Computed values

According to HLE16, 3R-silver aluminium oxide (ε_[11$\bar{2}$0] = -0.75%, uniaxial) has a m$_e$* of 0.48 m₀.